First-principles data

At the DFT (PBEsol) level, a nanosheet of InCrS₃ shows a largest local spin magnetic moment μ_spin of 2.730 μB.
According to DFT (PBEsol), tetragonal Cs₃MnI₅ [I4/mcm, no. 140] has a largest local spin magnetic moment μ_spin of 4.309 μB.
At the r²SCAN+rVV10 level, a trigonal Rb₂LiCrI₆(101̄0) slab [P3̄m1, no. 164] (slab thickness = 6.8 Å) shows a largest local spin magnetic moment μ_spin of 3.182 μB.
According to rVV10, monoclinic MnAt₂ [C2/m, no. 12] has a largest local spin magnetic moment μ_spin of 4.483 μB.
At the r²SCAN+rVV10 level, rhombohedral Mg₁₄CoGe₁₃O₄₂ [R3, no. 146] shows a largest local spin magnetic moment μ_spin of 3.229 μB.
According to TASK, a cubic MoMnAs(110) slab [F4̄3m, no. 216] (slab thickness = 11.9 Å) (remark: doubtful) has a largest local spin magnetic moment μ_spin of 3.648 μB.
According to HISS, a nanosheet of trigonal CdMn₂Br₆ [P3̄1m, no. 162] (1 layer thick) has a largest local spin magnetic moment μ_spin of 4.696 μB.
At the HSE12 level, tetragonal FeIrO₄ [I4₁md, no. 109] shows a largest local spin magnetic moment μ_spin of 1.896 μB.
According to hybrid DFT (HSE06), the (001) facet of monoclinic americium diiodide (AmI₂) [P2₁/c, no. 14] (slab thickness = 11.4 Å) has a largest local spin magnetic moment μ_spin of 6.727 μB.
According to hybrid DFT (HSE06), rhombohedral Ba₃UAgS₆ [R3̄c, no. 167] has a largest local spin magnetic moment μ_spin of 1.231 μB.
At the hybrid DFT (HSE06) level, an orthorhombic CsUAuTe₃(110) slab [Cmcm, no. 63] (slab thickness = 4.2 Å) shows a largest local spin magnetic moment μ_spin of 2.350 μB.
At the DFT (PBEsol) level, a (11-20) film of RbRuF6 (about 8 Å thick, with Cl for the outermost F) shows a largest local spin magnetic moment μ_spin of 1.612 μB.
According to hybrid DFT (HSE06), an orthorhombic K₂Ni₃S₄(010) slab [Fddd, no. 70] (slab thickness = 5.0 Å) has a largest local spin magnetic moment μ_spin of 0.836 μB.
At the DFT (PBEsol) level, KOsF6 [R-3m] shows a largest local spin magnetic moment μ_spin of 2.073 μB and a median energy of optical excitations of 9.501 eV.
According to HSE12s, orthorhombic CoAl₂TeO₈ [Cmmm, no. 65] has a largest local spin magnetic moment μ_spin of 1.054 μB.
According to r²SCAN+D3(BJ)-ATM, a tetragonal Fr₂MoOCl₅(100) slab [I4mm, no. 107] (slab thickness = 3.6 Å) has a largest local spin magnetic moment μ_spin of 0.467 μB.
At the r²SCAN+rVV10 level, cubic Ba₂LaFeO₆ [Fm3̄m, no. 225] (remark: not the ground state) shows a largest local spin magnetic moment μ_spin of 2.550 μB.
According to hybrid DFT (HSE06), the (010) facet of orthorhombic nickel(II) metavanadate (NiV₂O₆) [Amm2, no. 38] (slab thickness = 10.7 Å) has a largest local spin magnetic moment μ_spin of 1.724 μB.
At the DFT (PBEsol) level, a trigonal Rb₂LiCrBr₆(101̄0) slab [P3̄m1, no. 164] (slab thickness = 12.6 Å) shows a largest local spin magnetic moment μ_spin of 2.857 μB.
According to DFT (PBEsol), a neutral Al monovacancy (V_Al) in a sheet of aluminum chloride oxide (AlOCl) (24 atoms/cell) has a largest local spin magnetic moment μ_spin of 0.891 μB.
According to hybrid DFT (HSE06), a monoclinic BaRu₂O₈(110) slab [C2/m, no. 12] (slab thickness = 4.7 Å) has a largest local spin magnetic moment μ_spin of 0.449 μB.
According to DFT (r2SCAN), tetragonal RbNa₂NiO₂ [I4/mmm, no. 139] has a largest local spin magnetic moment μ_spin of 0.781 μB.
In experiments on NiTiO3 (R-3), the ordered moment is 2.3 μB (for Ni, neutron diffraction). According to r²SCAN+rVV10, LiNbO3-type nickel titanium trioxide (remark: not the ground state) has a largest local spin magnetic moment μ_spin of 1.649 μB.
According to r²SCAN+rVV10, the (110) surface of Mg2Cr2O7 [C2/m] (14.8 Å film) has a largest local spin magnetic moment μ_spin of 1.452 μB.